Simulation summary

Y2SeF4 in R-3m | r2SCAN+rVV10 | mass per unit volume 5.58 g cm⁻³ | crystal binding energy relative to isolated atoms 6.11 eV per atom
Nb3V3S8 in #25 | r2SCAN+rVV10 | mass per unit volume 4.88 g cm⁻³ | energy relative to the most stable decomposition products 61 meV/atom | crystal binding energy relative to isolated atoms 5.61 eV per atom
AlVO2(BO3) in #9 | r2SCAN+U | mass per unit volume 4.02 g cm⁻³ | energy relative to the most stable decomposition products 36 meV/atom
Ti2VAl in #63 | DFT-r2SCAN | mass per unit volume 4.49 g cm⁻³ | energy relative to the most stable decomposition products 3 meV/atom | crystal binding energy relative to isolated atoms 4.69 eV per atom | density of states at the Fermi energy 0.56 per eV per atom
MoAu3P2 in P-6m2 | r2SCAN+rVV10 | mass per unit volume 12.12 g cm⁻³ | energy relative to the most stable decomposition products 140 meV/atom | crystal binding energy relative to isolated atoms 4.24 eV per atom | density of states at the Fermi energy 0.42 per eV per atom
Na3Sr5Nb4V4O24 in #1 | DFT-r2SCAN | mass per unit volume 5.10 g cm⁻³ | energy relative to the most stable decomposition products 24 meV/atom | crystal binding energy relative to isolated atoms 6.06 eV per atom
SrMnSi2O6 in #87 | r2SCAN+U | mass per unit volume 3.72 g cm⁻³
YCoGaTe5 in #1 | r2SCAN+rVV10 | mass per unit volume 5.87 g cm⁻³ | energy relative to the most stable decomposition products 75 meV/atom | crystal binding energy relative to isolated atoms 3.75 eV per atom | density of states at the Fermi energy 0.22 per eV per atom